Simulation summary

HSE06+D3 predicts that C4H10N4S2 (P-1) (at 4 GPa) (remark: doubtful) has a hole conductivity effective mass (directional harmonic mean) of 1.909 m_0.
LDA predicts that tetragonal TaNbPd intermetallic (P4/nmm, #129) (biaxially strained by -1.5% in the (001) plane) has a computed bandgap energy of 0.00 eV.